Simulation summary

- trigonal Te (P3121), F on Te's site: HSE06 nearest-neighbor F-Te distance (charge state +1) 1.97 Å, F off-site displacement, q = +1 1.13 Å, nearest-neighbor F-Te distance (charge state 0) 1.97 Å, F off-site displacement, q = 0 1.10 Å, nearest-neighbor F-Te distance (charge state -1) 1.97 Å, F off-site displacement, q = -1 1.17 Å